Calculated properties

Compound	Symmetry	observed	Theory	Formation energy [eV/atom]
ZrGe2N4	P21/m	-	r²SCAN	-0.6
ThMgN2	P3m1	-	r²SCAN	-1.4
Mg4SrO5	Immm	-	r²SCAN	-2.9
Fe6VTi	R-3m	-	r²SCAN	-0.1
VInO3	Ibca	-	r2SCAN+U	-2.2
Cu5Ir3	P4/n	-	r²SCAN	0.1
ScHg2Sn	I4/mmm	-	r2SCAN+rVV10	-0.3
ScTaO3S	P21/c	-	r2SCAN+rVV10	-3.0
WSe5	R3m	-	r2SCAN+rVV10	-0.1
FeSiN2	Pna21	-	r²SCAN	-0.7
Cu2PtP2	P-3m1	-	r2SCAN+rVV10	-0.1
SrBa3O3	Pmmn	-	r²SCAN	-2.4
silver antimony diselenide (AgSbSe2)	R-3m	AgSbSe2 (Fm-3m): formation enthalpy -91 kJ/mol (298 K, EMF)	r2SCAN+D4	-0.2
GeRuO3	P21/c	-	r²SCAN	-1.4
BiGa5P4	P21	-	r2SCAN+rVV10	-0.4
Pt2TiSc	Pmmn	-	r²SCAN	-1.2
Ni2Pd3	P4/nmm	-	r²SCAN	0.0
AlCaC2	C2/m	-	r2SCAN+rVV10	-0.1
Ir2MnGa	P4/mmm	-	r²SCAN	-0.5
Li2CoP4O12	P2/c	-	HSE06	-2.2
Ir2Ag2O5	P1	-	r²SCAN	-0.7
Sc3NiO6	P21/c	-	r2SCAN+U	-3.1
Cu2Ir12Ta13	I4/mmm	-	r²SCAN	-0.6
VZrO3	R3c	-	r2SCAN+U	-3.1